Simulation summary

Cd6TiO8 in Fm-3m, at 6 GPa by GLLB-SC (remark: doubtful: the differences between the cells may be largely numerical noise or rounding) -> electron effective mass 0.26 m_e
BaPdS2 in Cmcm by r2SCAN meta-GGA -> electron effective mass 0.56 m_e
Al₄P₃As in R3m by DFT-LDA -> electron effective mass 0.31 m_e
Al₂ZnSnN₄ in Pm, on the lattice of Sc2ZnSnN4 by HSE06 hybrid DFT -> electron effective mass 0.17 m_e
C₁₂H₆N₂O₂S in P2₁/c by rVV10 -> electron effective mass 4.93 m_e
S in Cmme by rVV10 (remark: doubtful: it relaxed to a cell whose proportions differ from the given one's by over 8%) -> electron effective mass 0.17 m_e
hexagonal Ge₂Bi₂Te₅ in P3̄m1, -0.8% biaxial strain in the (0001) plane by DFT (PBEsol) -> electron effective mass 0.13 m_e
In2Si2O7 in Fd-3m, +2% biaxial strain in the (001) plane by DFT (PBEsol) -> electron effective mass 0.26 m_e
Cs₄Mg₂Cd₂BiSb₃ in Fmm2, at 1.5 GPa by TASK -> electron effective mass 0.23 m_e
BeCdHgS₃ in Cm by GLLB-SC -> electron effective mass 0.20 m_e
Sr3V2O8 in C2, +1.6% biaxial strain in the (001) plane by r2SCAN meta-GGA (remark: doubtful) -> electron effective mass 2.27 m_e
Mg₂TiS₄ in P3̄m1 by GLLB-SC -> electron effective mass 0.70 m_e
CaK₂Se₂ in P3̄m1, +1.6% biaxial strain in the (10-10) plane by DFT (PBEsol) -> electron effective mass 0.25 m_e
Cd₂Zn₂SSe₃ in R3m by optB88-vdW -> electron effective mass 0.09 m_e
Cd₄ZnSe₅ in I4̄ by SCAN+rVV10 -> electron effective mass 0.09 m_e
CuGa₂PS₂ in I4̄m2, +3% uniaxial strain along [001] by TM -> electron effective mass 0.16 m_e